Simulation summary

Compound & Space group & Case & Method & Remark & Result \\
\hline
SO$_{2}$ & Aea2 & at 1 GPa & TM & - & hole conductivity effective mass (directional harmonic mean) 1.889 m₀ \\
Ca$_{2}$WSeO$_{8}$ & P2/c & +0.75% uniaxial strain along [100] & r2SCAN & - & hole conductivity effective mass (directional harmonic mean) 2.351 m₀; energy difference ΔE with respect to the unstrained lattice 0.177 meV per atom; uniaxial stress (tension positive) 0.778 GPa \\
Cu$_{4}$Cl$_{2}$IBr & I$\bar{4}$ & - & r2SCAN+rVV10 & - & hole conductivity effective mass (directional harmonic mean) 0.790 m₀ \\
cesium niobium oxide Cs$_{3}$NbO$_{4}$ & Imm2 & +0.75% biaxial strain in the (001) plane & vdW-DF & doubtful & hole conductivity effective mass (directional harmonic mean) 6.668 m₀ \\
Cs$_{2}$SCl$_{2}$Br$_{4}$ & I4/mmm & - & PBEsol+D3(BJ) & doubtful & hole conductivity effective mass (directional harmonic mean) 1.198 m₀ \\
Mg$_{2}$SeS & P$\bar{4}$m2 & -2% uniaxial strain along [100] & PBEsol+D3(BJ) & doubtful & hole conductivity effective mass (directional harmonic mean) 0.578 m₀ \\
SrLaAgS$_{2}$Se & Cmcm & - & AM05 & - & hole conductivity effective mass (directional harmonic mean) 0.681 m₀ \\
CB4Cl6O & R3m & - & optB88-vdW & - & hole conductivity effective mass (directional harmonic mean) 4.825 m₀ \\
calcium mercury oxide Ca$_{2}$HgO$_{3}$ & P$\bar{3}$m1 & - & PBEsol+D3(BJ) & doubtful & hole conductivity effective mass (directional harmonic mean) 0.739 m₀ \\
CsMnBr3 & P63/mmc & -2% biaxial strain in the (0001) plane & HSE06 & not the ground state; doubtful & hole conductivity effective mass (directional harmonic mean) 0.903 m₀ \\
Hf2GeSiO8 & P-4m2 & +1.5% biaxial strain in the (001) plane & PBEsol & - & hole conductivity effective mass (directional harmonic mean) 2.884 m₀; energy difference ΔE with respect to the unstrained lattice 4.480 meV per atom; mean in-plane normal stress in the tension-positive convention 4.258 GPa \\
MgV2O5 & Cmcm & +1.2% uniaxial strain along [001] & PBEsol & doubtful & hole conductivity effective mass (directional harmonic mean) 5.443 m₀ \\